Calculated properties

At the HSE06 level, the orthorhombic K<sub>2</sub>OsCOBr<sub>5</sub>(011) surface (Pnma) (O termination above KBr, from the bulk band edges) shows an ionization potential of 6.61 eV.
At the HSE06 level, the perovskite YRuO<sub>3</sub>(001) surface (2 O termination above O, from the bulk band edges) shows an ionization potential of 5.16 eV.